First-principles data

intermetallic Ti₂CrOs₃ [P3̄m1] was studied in r2SCAN, where its shear modulus equals 143 GPa and its Young's modulus equals 363 GPa. VMn8Si2B9 [Cmcm] was studied in r2SCAN, where its volume equals 8.7 Å³/atom. Within r²SCAN+rVV10, Ge4Se3S [P63mc] is found to have a net moment of 0.00 μB/atom. Within r²SCAN+rVV10, Ir₂Te₃Se₃(100) [Pmn2₁] is found to have an ionization energy of 4.98 eV.